DFT results

A neutral H interstitial in Rh (rhodium) (27-atom simulation cell) was studied in DFT (PBE), where its density of states within about 0.4 eV of the Fermi level equals 1.307 states/eV per atom.